Computed values

## Si-terminated RhSi(011) surface (MnP type, axes b < a < c) with adsorbed Rh atoms, supercell area of 1.58 nm²
r²SCAN+rVV10//rev-vdW-DF2 results
remark: not checked against measurements
adlayer formation energy per adsorbate at 0.6/nm², with bulk Rh as the reference state: 0.77 eV

## atomic B adlayer on Mo(110), supercell area of 1.12 nm²
RPBE//rev-vdW-DF2 results
remark: lies above a mixture of thinner and denser layers in rev-vdW-DF2
E_f per adsorbate at 2.7 nm⁻² (average, referenced to BH₃(g) and H₂(g)): -1.08 eV
E_f per adsorbate at 8.0 nm⁻² (average, referenced to BH₃(g) and H₂(g)): -1.19 eV
E_f per adsorbate at 14.3 nm⁻² (average, referenced to BH₃(g) and H₂(g)): -1.17 eV
E_f per adsorbate at 16.9 nm⁻² (average, referenced to BH₃(g) and H₂(g)): -1.15 eV

## adlayer of acac on Ni/Si-terminated NiSi(010) (axes b < a < c), 1.73 nm² cell, acac: acetylacetonate
rev-vdW-DF2 results
remark: not checked against measurements
mean formation energy per adsorbate at 0.6 per nm², referenced to CH₄(g), H₂O(g) and H₂(g): 2.51 eV
mean formation energy per adsorbate at 1.2 per nm², referenced to CH₄(g), H₂O(g) and H₂(g): 2.53 eV
mean formation energy per adsorbate at 1.7 per nm², referenced to CH₄(g), H₂O(g) and H₂(g): 2.64 eV
mean formation energy per adsorbate at 2.3 per nm², referenced to CH₄(g), H₂O(g) and H₂(g): 2.75 eV
mean formation energy per adsorbate at 2.9 per nm², referenced to CH₄(g), H₂O(g) and H₂(g): 3.20 eV
mean formation energy per adsorbate at 3.5 per nm², referenced to CH₄(g), H₂O(g) and H₂(g): 3.57 eV

## an adlayer of CH2CHCH2 on Si-terminated NiSi2(111), 1.15 nm² cell
rev-vdW-DF2 results
remark: not checked against measurements; the surface itself rearranges
E_f per adsorbate at 2.6 nm⁻² (average, referenced to CH₄(g) and H₂(g)): 2.37 eV
E_f per adsorbate at 3.5 nm⁻² (average, referenced to CH₄(g) and H₂(g)): 2.40 eV
E_f per adsorbate at 4.3 nm⁻² (average, referenced to CH₄(g) and H₂(g)): 2.50 eV
E_f per adsorbate at 5.2 nm⁻² (average, referenced to CH₄(g) and H₂(g)): 2.60 eV

## adlayer of OH on the Si termination of Mo₃Si(110), supercell area of 1.35 nm²
optB88-vdW//rev-vdW-DF2 results
remark: not checked against measurements
E_f per adsorbate at 0.7 nm⁻² (average, referenced to H₂O(g) and H₂(g)): -0.86 eV
E_f per adsorbate at 8.9 nm⁻² (average, referenced to H₂O(g) and H₂(g)): -0.95 eV

## adlayer of TiCp on Si-terminated TiSi(210) (axes b < c < a), supercell area of 1.95 nm²
rev-vdW-DF2 results
remark: not checked against measurements
adlayer formation energy per adsorbate at 3.6/nm², with bulk Ti, gaseous CH₄ and gaseous H₂ as reference states: 4.22 eV

## H/RuSi(110) with mixed Ru/Si termination (CsCl-type), supercell area of 0.97 nm²
rev-vdW-DF2 results
remark: not checked against measurements
ΔE_f per adsorbate at 1.0 nm^-2 vs. H₂(g), mean: -0.22 eV
ΔE_f per adsorbate at 4.1 nm^-2 vs. H₂(g), mean: -0.29 eV
ΔE_f per adsorbate at 6.2 nm^-2 vs. H₂(g), mean: -0.21 eV
ΔE_f per adsorbate at 8.2 nm^-2 vs. H₂(g), mean: -0.19 eV
ΔE_f per adsorbate at 10.3 nm^-2 vs. H₂(g), mean: -0.19 eV
ΔE_f per adsorbate at 12.3 nm^-2 vs. H₂(g), mean: -0.17 eV

## pentane-2,4-dionate on the Ru(10-11) surface, 1.59 nm² cell, acac: acetylacetonate
r²SCAN+rVV10//rev-vdW-DF2 results
remark: not checked against measurements; a forced packing, past saturation
mean formation energy per adsorbate at 4.4 per nm², referenced to CH₄(g), H₂O(g) and H₂(g): 4.92 eV

## CH₃C adsorbed on Al/Sc-terminated Al₃Sc(111), supercell area of 1.16 nm²
RPBE//rev-vdW-DF2 results
remark: not checked against measurements; the surface itself rearranges; lies above a mixture of thinner and denser layers in rev-vdW-DF2
E_f per adsorbate at 7.7 nm⁻² (average, referenced to CH₄(g) and H₂(g)): 2.90 eV

## an adlayer of OH on Hf/N-terminated HfN(100), 1.03 nm² cell
optB88-vdW//rev-vdW-DF2 results
remark: not checked against measurements; the program warned about an electronic state
E_f per adsorbate at 1.0 nm⁻² (average, referenced to H₂O(g) and H₂(g)): -1.88 eV
E_f per adsorbate at 3.9 nm⁻² (average, referenced to H₂O(g) and H₂(g)): -2.00 eV
E_f per adsorbate at 5.8 nm⁻² (average, referenced to H₂O(g) and H₂(g)): -1.99 eV
E_f per adsorbate at 7.8 nm⁻² (average, referenced to H₂O(g) and H₂(g)): -2.00 eV
E_f per adsorbate at 9.7 nm⁻² (average, referenced to H₂O(g) and H₂(g)): -1.98 eV
E_f per adsorbate at 11.7 nm⁻² (average, referenced to H₂O(g) and H₂(g)): -1.87 eV

## an adlayer of atomic H on Si/Ti-terminated C54-TiSi2(131) (axes a < b < c), 1.11 nm² cell
r²SCAN+rVV10//rev-vdW-DF2 results
remark: not checked against measurements
ΔE_f per adsorbate at 0.9 nm^-2 vs. H₂(g), mean: -0.26 eV
ΔE_f per adsorbate at 2.7 nm^-2 vs. H₂(g), mean: -0.26 eV
ΔE_f per adsorbate at 5.4 nm^-2 vs. H₂(g), mean: -0.23 eV
ΔE_f per adsorbate at 8.1 nm^-2 vs. H₂(g), mean: -0.25 eV
ΔE_f per adsorbate at 10.9 nm^-2 vs. H₂(g), mean: -0.25 eV
ΔE_f per adsorbate at 13.6 nm^-2 vs. H₂(g), mean: -0.23 eV

## an adlayer of CN on Si-terminated CoSi2(111), 1.12 nm² cell
rev-vdW-DF2 results
remark: not checked against measurements; the surface itself rearranges; at best metastable in rev-vdW-DF2; lies above a mixture of thinner and denser layers in rev-vdW-DF2
mean formation energy per adsorbate at 12.6 per nm², referenced to CH₄(g), NH₃(g) and H₂(g): 3.17 eV